Crystal & Method & Remark & log10 of the reverse rate coefficient in s⁻¹ per surface site at 300 °C, for unit coverages of the reacting species \\
\hline
SiH₃F(a) → SiH₂F(a) + H(a) on the Ir(211) facet & harmonic transition-state theory on rev-vdW-DF2 & this method missed its lab check on barriers; a pose with a barely broken bond is lower; it probably has a faster way to split; no saddle was found on the path & -2.5 \\